perovskite BaTiO3 with 3 Y for Ba and 3 Al for Ti in 8 formula units, one quasi-random cell, stress-free, space group P1, pseudocubic axes a ≤ b ≤ c
functional: DFT (LDA)
remark: not checked against measurements
unit-cell dimension a: 3.838 Å
b-axis length: 3.851 Å
length of lattice vector c: 3.863 Å
cell volume divided by the number of formula units: 57.11 Å3

zinc blende GaN with Sr on 4.17% of the cation sites and Sn on 4.17% of the cation sites, stress-free, one quasi-random Ga44Sr2Sn2N48 cell
functional: DFT (r2SCAN)
remark: not checked against measurements
a-axis length: 4.560 Å

rs-GaN with 4.17 cation% Sr and 4.17 cation% Ti, zero pressure, one Ga₄₄Sr₂Ti₂N₄₈ SQS
functional: DFT (r2SCAN)
remark: not checked against measurements
a-axis length: 4.277 Å

zincblende Zn₀.₆₇Mg₀.₃₃O with 8.33% In and 4.17% charge-compensating vacancies on the cation sublattice, zero pressure, one Zn₂₆Mg₁₆In₄O₄₈ SQS
functional: r2SCAN+rVV10
remark: not checked against measurements
a-axis length: 4.582 Å